Computed values

bilayer of MoSiGeN4 (N-Ge-N-Mo-N-Si-N from the bottom) on MoSiGeN4 (N-Si-N-Mo-N-Ge-N from the bottom) in AbBcBbA AcCbCcA stacking, stacking order: bottom → top, anions: uppercase | DFT-LDA (remark: not checked against measurements) | energy relative to AbBcBbA BaAcAaB stacking: 63.19 meV per unit cell | vertical separation between the closest atomic planes of neighboring layers: 3.517 Å
gaseous AsO2, name: arsenic dioxide | binary-encounter-Bethe (BEB) theory on G0W0 levels//ωB97X-D3(BJ) (remark: not checked against measurements) | rate coefficient for ionization by electron impact (Maxwell–Boltzmann distribution, k_BT_e = 2 eV): 7.3e-17 m³/s | rate coefficient for ionization by electron impact (Maxwell–Boltzmann distribution, k_BT_e = 3 eV): 8e-16 m³/s | rate coefficient for ionization by electron impact (Maxwell–Boltzmann distribution, k_BT_e = 5 eV): 6.4e-15 m³/s | rate coefficient for ionization by electron impact (Maxwell–Boltzmann distribution, k_BT_e = 10 eV): 3.8e-14 m³/s